ωB97M-V/SMD//B3LYP-D4 with 12 explicit outer waters run on [Ce(C₂O₄)(H₂O)₆]²⁺ + C₂O₄²⁻ = [Ce(C₂O₄)₂(H₂O)₅] + H₂O (aqueous), ligand, in any protonation state: oxalate (remark: this method missed its lab check; the method's mean absolute error on like measurements is 2.5 log units) finished: log₁₀ K_bind (25 °C) = 8.3, standard molar Gibbs energy of reaction at 25 °C = -47.5 kJ mol⁻¹
PBE0-D3(BJ)/SMD//B3LYP-D4 with 12 explicit outer waters run on formation of the neutral aqueous complex [CoI₂(H₂O)₄] from [CoI(H₂O)₅]⁺ and I⁻ with release of H₂O (remark: the same calculation in ωB97M-V/SMD missed its lab check; the method's mean absolute error on like measurements is 3.3 log units) finished: log₁₀ K_bind (25 °C) = -3.6
LC-ωPBE-D3(BJ)/SMD//B3LYP-D4 with no outer waters run on aqueous complexation reaction [Bi(H₂O)₈]³⁺ + Br⁻ = [BiBr(H₂O)₇]²⁺ + H₂O (remark: the same calculation in ωB97M-V/SMD missed its lab check; the method's mean absolute error on like measurements is 10.4 log units) finished: log₁₀ K_bind (25 °C) = 9.1
r2SCAN-D4/SMD//B3LYP-D4 with no outer waters run on reaction [Mn(H₂O)₆]³⁺ + C₆H₅O₇³⁻ = [Mn(C₆H₅O₇)(H₂O)₃] + 3 H₂O in water, ligand, in any protonation state: citrate (remark: the same calculation in ωB97M-V/SMD missed its lab check; the method's mean absolute error on like measurements is 10.1 log units) finished: log₁₀ K_bind (25 °C) = 46.9
ωB97M-V/SMD//B3LYP-D4 with no outer waters run on [In(H₂O)₆]3+ + C₆H₁₈N₄ = [In(C₆H₁₈N₄)(H₂O)₂]3+ + 4 H₂O (aqueous), ligand, in any protonation state: triethylenetetramine (remark: this method missed its lab check; the method's mean absolute error on like measurements is 9.3 log units) finished: log₁₀ K_bind (25 °C) = 33.6, standard molar Gibbs energy of reaction at 25 °C = -191.7 kJ mol⁻¹
DLPNO-CCSD(T)/CBS//B3LYP-D4 plus ωB97M-V/SMD solvation with no outer waters run on formation of the neutral aqueous complex [GeF₂(H₂O)] from [GeF(H₂O)₂]⁺ and F⁻ with release of H₂O (remark: the same calculation in ωB97M-V/SMD missed its lab check; the method's mean absolute error on like measurements is 9.5 log units) finished: log₁₀ K_bind (25 °C) = 25.5
r2SCAN-D4/SMD//B3LYP-D4 with no outer waters run on anation of [Ir(H₂O)₆]³⁺ by C₃H₃N₂⁻ in aqueous medium to yield [Ir(C₃H₄N₂)(OH)(H₂O)₄]²⁺ and H₂O, ligand, in any protonation state: pyrazole (remark: the same calculation in ωB97M-V/SMD missed its lab check; the method's mean absolute error on like measurements is 10.1 log units) finished: log₁₀ K_bind (25 °C) = 36.4
r2SCAN-D4/SMD//B3LYP-D4 with 12 explicit outer waters run on reaction of [In(C₆H₅N₃)(H₂O)₅]³⁺ with C₆H₅N₃ in water to yield [In(C₆H₅N₃)₂(H₂O)₄]³⁺ and H₂O, ligand, in any protonation state: benzotriazole (remark: the same calculation in ωB97M-V/SMD missed its lab check; the method's mean absolute error on like measurements is 2.9 log units) finished: log₁₀ K_bind (25 °C) = 1.1
ωB97M-V/C-PCM//B3LYP-D4 with no outer waters run on reaction of [Au(C₃H₄N₂)(H₂O)₃]³⁺ with C₃H₄N₂ in water to yield [Au(C₃H₄N₂)₂(H₂O)₂]³⁺ and H₂O, ligand, in any protonation state: pyrazole (remark: the same calculation in ωB97M-V/SMD missed its lab check) finished: log₁₀ K_bind (25 °C) = 19.8
r2SCAN-D4/SMD//B3LYP-D4 with no outer waters run on the aqueous equilibrium [Pt(CH3N5)(OH)(H2O)2]⁺ + CH2N5⁻ ⇌ [Pt(CH2N5)2(H2O)2] + H2O, ligand, in any protonation state: 5-aminotetrazolate (remark: the same calculation in ωB97M-V/SMD missed its lab check; the method's mean absolute error on like measurements is 10.1 log units) finished: log₁₀ K_bind (25 °C) = 14.3
PBE0-D3(BJ)/SMD//B3LYP-D4 with 12 explicit outer waters run on C₆H₄O₂²⁻ binding step [Al(C₆H₄O₂)₂(H₂O)₂]⁻ + C₆H₄O₂²⁻ ⇌ [Al(C₆H₄O₂)₃]³⁻ + 2 H₂O in water, ligand, in any protonation state: catecholate (remark: the same calculation in ωB97M-V/SMD missed its lab check; the method's mean absolute error on like measurements is 3.3 log units) finished: log₁₀ K_bind (25 °C) = 10.9
r2SCAN-D4/SMD//B3LYP-D4 with no outer waters run on [Ba(H₂O)₉]²⁺ + C₁₀H₁₂N₂O₈⁴⁻ ⇌ [Ba(C₁₀H₁₂N₂O₈)(H₂O)₂]²⁻ + 7 H₂O (aq), ligand, in any protonation state: ethylenediaminetetraacetate (remark: the same calculation in ωB97M-V/SMD missed its lab check; the method's mean absolute error on like measurements is 10.1 log units) finished: log₁₀ K_bind (25 °C) = 24.0
PBE0-D3(BJ)/SMD//B3LYP-D4 with no outer waters run on the aqueous equilibrium [Bi(C2H5NO2)(OH)(H2O)3]²⁺ + C2H4NO2⁻ ⇌ [Bi(C2H4NO2)2(H2O)3]⁺ + H2O, ligand, in any protonation state: glycinate (remark: the same calculation in ωB97M-V/SMD missed its lab check; the method's mean absolute error on like measurements is 10.0 log units) finished: log₁₀ K_bind (25 °C) = 14.7
ωB97M-V/SMD//B3LYP-D4 with 12 explicit outer waters plus a DLPNO-CCSD(T) correction found without them run on complexation equilibrium [Pt(H₂O)₄]²⁺ + Br⁻ ⇌ [PtBr(H₂O)₃]⁺ + H₂O in water (remark: the same calculation in ωB97M-V/SMD missed its lab check; the method's mean absolute error on like measurements is 2.3 log units) finished: log₁₀ K_bind (25 °C) = 6.6
PBE0-D3(BJ)/SMD//B3LYP-D4 with no outer waters run on complex-formation step [Ga(NO₃)₂(H₂O)₄]⁺ + NO₃⁻ → [Ga(NO₃)₃(H₂O)₃] + H₂O in aqueous medium, ligand, in any protonation state: nitrate (remark: the same calculation in ωB97M-V/SMD missed its lab check; the method's mean absolute error on like measurements is 10.0 log units) finished: log₁₀ K_bind (25 °C) = 1.2
ωB97M-V/C-PCM//B3LYP-D4 with no outer waters run on reaction [Cd(C₃H₂O₄)(H₂O)₆] + C₃H₂O₄²⁻ ⇌ [Cd(C₃H₂O₄)₂(H₂O)₃]²⁻ + 3 H₂O in aqueous solution, ligand, in any protonation state: malonate (remark: the same calculation in ωB97M-V/SMD missed its lab check) finished: log₁₀ K_bind (25 °C) = 14.1